DFT results

Formula	System	Theory	Remark	Thermodynamic threshold energy at 0 K [eV]
process e⁻ + Ga(SiH3)2 → Ga(SiH3)⁻ + SiH3 (DEA, gas phase)	-	r2SCAN-D4//ωB97X-D3(BJ)	not checked against measurements	0.75
gas-phase dissociative electron attachment e⁻ + SnH3Ph → SnH2Ph + H⁻	-	ωB97M-V//ωB97X-D3(BJ)	not checked against measurements	2.42
the gas-phase dissociative ionization e⁻ + Si(NMe2)(OMe)2 → Si(OMe)2⁺ + NMe2 + 2 e⁻	-	ωB97M-V//ωB97X-D3(BJ)	not checked against measurements	10.36
gas-phase ion-pair formation e⁻ + AlMe3(thf) → AlMe3⁻ + THF⁺ + e⁻	thf: tetrahydrofuran	r2SCAN-D4//ωB97X-D3(BJ)	not checked against measurements	9.83
gas-phase dissociative ionization e⁻ + Ru(EtCp)Et(CO)2 → Ru(EtCp)(CO)2 + C2H5⁺ + 2 e⁻	-	B2GP-PLYP-D3(BJ)//ωB97X-D3(BJ)	not checked against measurements	10.43
ion-pair process e⁻ + SiCl2(C2H4) → [SiCl2]⁻ + [C2H4]⁺ + e⁻ (gas phase)	-	PBE0-D3(BJ)//ωB97X-D3(BJ)	not checked against measurements	10.07
the gas-phase dissociative electron attachment e⁻ + IrCl3(OH) → IrCl2(OH) + Cl⁻	-	CCSD(T)//ωB97X-D3(BJ)	not checked against measurements; a ground state's spin is unsure	-1.25
gas-phase ion-pair formation e⁻ + In(hfac) → In⁺ + hfac⁻ + e⁻	hfac: hexafluoroacetylacetonato	ωB97M-V//ωB97X-D3(BJ)	not checked against measurements	5.99
the gas-phase dissociative electron attachment e⁻ + PH(SiH3) → P(SiH3) + H⁻	-	PBE0-D3(BJ)//ωB97X-D3(BJ)	not checked against measurements	2.59
dissociative ionization of gas-phase TiH2Cl2 by electron impact to give TiHCl2⁺ + H + 2e⁻	-	PBE0-D3(BJ)//ωB97X-D3(BJ)	not checked against measurements; a ground state's spin is unsure	10.77
gas-phase dissociative ionization e⁻ + PhCF3 → C7H4F3 (SMILES FC(F)(F)c1[c]cccc1) + H⁺ + 2 e⁻	parent molecule: trifluoromethylbenzene	r2SCAN-D4//ωB97X-D3(BJ)	-	18.23
the gas-phase ion-pair formation e⁻ + SiCl2I → SiCl2⁺ + I⁻ + e⁻	-	PBE0-D3(BJ)//ωB97X-D3(BJ)	not checked against measurements	8.11
gas-phase dissociative ionization e⁻ + RhCp(NCMe) → RhCp⁺ + MeCN + 2 e⁻	NCMe: acetonitrile	B2GP-PLYP-D3(BJ)//ωB97X-D3(BJ)	not checked against measurements	7.62
gas-phase ion-pair formation e⁻ + AlMe(NH3) → Al(NH3)⁺ + CH3⁻ + e⁻	-	B2GP-PLYP-D3(BJ)//ωB97X-D3(BJ)	not checked against measurements	7.82
the gas-phase dissociative ionization e⁻ + AlH3(C2H4) → AlH2(C2H4) + H⁺ + 2 e⁻	-	PBE0-D3(BJ)//ωB97X-D3(BJ)	not checked against measurements	16.24
gas-phase dissociative electron attachment e⁻ + GaMe2(StBu) → GaMe2⁻ + StBu	-	PBE0-D3(BJ)//ωB97X-D3(BJ)	not checked against measurements	2.67
F⁻ + SiHBrI⁺ ion-pair channel of gas-phase SiHFBrI under electron impact	-	PBE0-D3(BJ)//ωB97X-D3(BJ)	not checked against measurements	10.49
gas-phase negative ion formation via e⁻ + ZrF(OH)2 → Zr(OH)2 + F⁻	-	ωB97M-V//ωB97X-D3(BJ)	not checked against measurements; a ground state's spin is unsure	3.67
gas-phase dissociative ionization e⁻ + Mn(MeCp)(CO) → Mn(CO) + MeCp⁺ + 2 e⁻	-	B2GP-PLYP-D3(BJ)//ωB97X-D3(BJ)	not checked against measurements; spin-contaminated; a ground state's spin is unsure; a ligand is only loosely held, with no true bond	10.46
ion-pair process e⁻ + GeCl3(O2CH)(g) → GeCl3⁻(g) + O2CH⁺(g, rearranged) + e⁻	-	ωB97M-V//ωB97X-D3(BJ)	not checked against measurements	7.40
ion-pair process e⁻ + Ge(SiH3)3 → [Ge(SiH3)2]⁻ + [SiH3]⁺ + e⁻ (gas phase)	-	ωB97M-V//ωB97X-D3(BJ)	not checked against measurements	8.35
gas-phase dissociative electron attachment e⁻ + AlMe(OH2) → Al(OH2) + CH3⁻	-	CCSD(T)//ωB97X-D3(BJ)	not checked against measurements; a structure keeps a stray imaginary mode	2.95
electron-induced dipolar dissociation of gaseous Mo(OH)4 into Mo(OH)3⁺ and OH⁻	-	CCSD(T)//ωB97X-D3(BJ)	not checked against measurements; a ground state's spin is unsure	9.33
gas-phase negative ion formation via e⁻ + CHCl3 → CHCl2 + Cl⁻	-	B2GP-PLYP-D3(BJ)//ωB97X-D3(BJ)	not checked against measurements	-0.46
gas-phase dissociative ionization e⁻ + Nb(NtBu)H3 → Nb(NtBu)H2⁺ (rearranged) + H + 2 e⁻	-	CCSD(T)//ωB97X-D3(BJ)	not checked against measurements; some of this molecule's thresholds have a large triples correction; a ground state's spin is unsure	10.28
dissociative ionization of gas-phase TaCl3Br by electron impact to give TaCl3⁺ + Br + 2e⁻	-	r2SCAN-D4//ωB97X-D3(BJ)	not checked against measurements	11.28
the gas-phase dissociative ionization e⁻ + MgMe2 → MgMe + CH3⁺ + 2 e⁻	-	CCSD(T)//ωB97X-D3(BJ)	not checked against measurements	12.56
gas-phase ion-pair formation e⁻ + LaCl2(NMe2) → LaCl2⁺ + NMe2⁻ + e⁻	-	ωB97M-V//ωB97X-D3(BJ)	not checked against measurements	9.17
gas-phase dissociative electron attachment e⁻ + HfMe(NMe2)2 → Hf(NMe2)2⁻ + CH3	-	B2GP-PLYP-D3(BJ)//ωB97X-D3(BJ)	not checked against measurements	2.97
gas-phase ion-pair formation e⁻ + AlH2(OMe) → AlH2⁺ + OCH3⁻ + e⁻	-	PBE0-D3(BJ)//ωB97X-D3(BJ)	not checked against measurements	10.48
gas-phase ion-pair formation e⁻ + WO2(OiPr)2 → WO(OiPr)2⁺ + O⁻ + e⁻	-	B2GP-PLYP-D3(BJ)//ωB97X-D3(BJ)	not checked against measurements	12.57
gas-phase dissociative ionization e⁻ + InHMe2 → InHMe⁺ + CH3 + 2 e⁻	-	B2GP-PLYP-D3(BJ)//ωB97X-D3(BJ)	not checked against measurements	8.85